First-principles data

H-covered Si₀.₅Ge₀.₅(100)(2×1) (two H per dimer, one on each atom), recoil ejection of GeH from the surface, kick along the outward normal to the group GeH as a whole, which has 2 Ge-Ge and 1 Ge-Si bonds to the surface and whose Ge lies 1.45 Å below the highest atom, 1.22 nm² cell at 0 K, one trajectory after a recoil of 8.735 eV by r²SCAN molecular dynamics => atomic-sphere magnetic moment of the GeH group at t = 10.65 fs 0.00 μ_B, atomic-sphere magnetic moment of the GeH group at t = 22.46 fs 0.00 μ_B, atomic-sphere magnetic moment of the GeH group at t = 36.44 fs 0.00 μ_B, atomic-sphere magnetic moment of the GeH group at t = 52.53 fs 0.02 μ_B, atomic-sphere magnetic moment of the GeH group at t = 72.01 fs 0.08 μ_B, atomic-sphere magnetic moment of the GeH group at t = 93.03 fs 0.00 μ_B